Compound & Space group & System & Functional & Remark & Result \\
\hline
CuAl2-type Zr$_{2}$Rh & - & -2.25% equibiaxial strain in (001) & PBEsol & without LO-TO splitting & highest zone-center phonon 211 cm-1 \\
WHfCN & P4/mmm & - & LDA (VWN) & - & theoretical band gap 0.00 eV \\